DFT results

orthorhombic Sr2HfS4 (No. 55) by r²SCAN → directional harmonic mean hole mass ⟨1/mh*⟩⁻¹ 0.649 mₑ, Hill shear modulus 31.70 GPa, VRH Young's modulus 80.49 GPa, VRH Poisson's ratio 0.270, longitudinal wave speed cL in a polycrystal 4.684 km s⁻¹
C4HAs5 (P21/c) by r2SCAN+D3(BJ) → directional harmonic mean hole mass ⟨1/mh*⟩⁻¹ 1.152 mₑ
monoclinic ordered Mg0.5Zn0.5O (No. 12) by GGA-PBEsol → directional harmonic mean hole mass ⟨1/mh*⟩⁻¹ 1.026 mₑ
MgWN2 (P63/mmc), +2% biaxial strain in the (0001) plane by LDA → directional harmonic mean hole mass ⟨1/mh*⟩⁻¹ 0.348 mₑ
trigonal TlSnSbBr6 (No. 149) by SCAN+rVV10 → directional harmonic mean hole mass ⟨1/mh*⟩⁻¹ 0.567 mₑ
monoclinic C20H8S2 (No. 14) by AK13 (remark: doubtful) → directional harmonic mean hole mass ⟨1/mh*⟩⁻¹ 5.212 mₑ
monoclinic Cd2ZnWO6 (No. 14), [001]–[010] shear strain: +1.5% by r²SCAN (remark: doubtful) → directional harmonic mean hole mass ⟨1/mh*⟩⁻¹ 0.733 mₑ
triclinic Cd2GeSe4 (No. 1) by r²SCAN (remark: doubtful) → directional harmonic mean hole mass ⟨1/mh*⟩⁻¹ 0.985 mₑ
C3H5AuFN (P21/m) by PBEsol+D3 → directional harmonic mean hole mass ⟨1/mh*⟩⁻¹ 2.190 mₑ
trigonal GaAl5B2N8 (No. 156) by r²SCAN → directional harmonic mean hole mass ⟨1/mh*⟩⁻¹ 0.811 mₑ
orthorhombic CsO2Cl (No. 63), -1.5% isotropic strain within the (100) plane by GLLB-SC (remark: doubtful: the differences between the cells may be largely numerical noise or rounding) → directional harmonic mean hole mass ⟨1/mh*⟩⁻¹ 3.051 mₑ
rhombohedral In2Al3AsP4 (No. 160), ε_biax = +1.6% in the (0001) plane, all other strains zero by r²SCAN → directional harmonic mean hole mass ⟨1/mh*⟩⁻¹ 0.289 mₑ, energy relative to the unstrained structure 6.699 meV/atom, direction-averaged in-plane stress σip (positive for tension) 2.818 GPa
orthorhombic AgCNS, +2% isotropic strain within the (001) plane by r²SCAN → directional harmonic mean hole mass ⟨1/mh*⟩⁻¹ 0.927 mₑ, energy relative to the unstrained structure 1.368 meV/atom, direction-averaged in-plane stress σip (positive for tension) 0.641 GPa
monoclinic C8H4N2 (No. 14), at 3 gigapascals by non-SCC DFTB+LJ (tight binding) → directional harmonic mean hole mass ⟨1/mh*⟩⁻¹ 3.543 mₑ
AlGa3Sn4O14 (P1), on the lattice of AlGa3Ge4O14 by r²SCAN (remark: doubtful: a control may not isolate what it is meant to, or may not be quite as described) → directional harmonic mean hole mass ⟨1/mh*⟩⁻¹ 6.048 mₑ
CCl3F3Ge (C2/m) by LDA → directional harmonic mean hole mass ⟨1/mh*⟩⁻¹ 2.964 mₑ
tetragonal AgCdSbS4 (No. 82), in the unit cell of AgCdPS4 by EV93 → directional harmonic mean hole mass ⟨1/mh*⟩⁻¹ 1.083 mₑ
rhombohedral Pb2Cd3S3Se2 (No. 160) by GGA-PBEsol (remark: doubtful) → directional harmonic mean hole mass ⟨1/mh*⟩⁻¹ 0.370 mₑ
orthorhombic In2Al3As3Sb2 (No. 44) by MS0 → directional harmonic mean hole mass ⟨1/mh*⟩⁻¹ 0.176 mₑ
CNAS (Ca3Al3Si2NbO14) by WC (remark: doubtful) → directional harmonic mean hole mass ⟨1/mh*⟩⁻¹ 3.024 mₑ
monoclinic TiAsO4F (No. 12) by r²SCAN (remark: doubtful) → directional harmonic mean hole mass ⟨1/mh*⟩⁻¹ 2.019 mₑ
trigonal Sn6SSe3Te2 (No. 156) by r²SCAN (remark: doubtful: the gap is so narrow that the bands may be inverted) → directional harmonic mean hole mass ⟨1/mh*⟩⁻¹ 0.252 mₑ
rhombohedral PbLaBiZrO6 (No. 146) by GGA-PBEsol (remark: doubtful) → directional harmonic mean hole mass ⟨1/mh*⟩⁻¹ 2.743 mₑ
tetragonal aluminium sulfide (No. 109) by TASK → directional harmonic mean hole mass ⟨1/mh*⟩⁻¹ 0.922 mₑ
tetragonal RbKTiCl6 (No. 82) by LDA (remark: doubtful) → directional harmonic mean hole mass ⟨1/mh*⟩⁻¹ 1.476 mₑ
orthorhombic SrLaAgS2Se (No. 63) by OFR2 → directional harmonic mean hole mass ⟨1/mh*⟩⁻¹ 0.762 mₑ
monoclinic Y4Hf3Ti3O18 (No. 8) by r²SCAN (remark: doubtful) → directional harmonic mean hole mass ⟨1/mh*⟩⁻¹ 1.424 mₑ
monoclinic Cd6S2Se3Te (No. 8) by LDA (remark: doubtful: the gap is so narrow that the bands may be inverted) → directional harmonic mean hole mass ⟨1/mh*⟩⁻¹ 0.119 mₑ
C6H2F4 (P21/c) by rVV10 (remark: doubtful) → directional harmonic mean hole mass ⟨1/mh*⟩⁻¹ 3.066 mₑ
CaPbHgO2Cl2 (Cm) by r²SCAN (remark: doubtful) → directional harmonic mean hole mass ⟨1/mh*⟩⁻¹ 1.740 mₑ
PbSrPBr (R3m), +0.5% uniaxial strain along [1-100] by r²SCAN → directional harmonic mean hole mass ⟨1/mh*⟩⁻¹ 0.835 mₑ
cubic ordered Sr0.25Ca0.75Po (No. 221), ε_biax = +1.5% in the (110) plane, all other strains zero by r²SCAN → directional harmonic mean hole mass ⟨1/mh*⟩⁻¹ 0.295 mₑ, median optical transition energy 4.731 eV, energy relative to the unstrained structure 3.725 meV/atom, direction-averaged in-plane stress σip (positive for tension) 1.154 GPa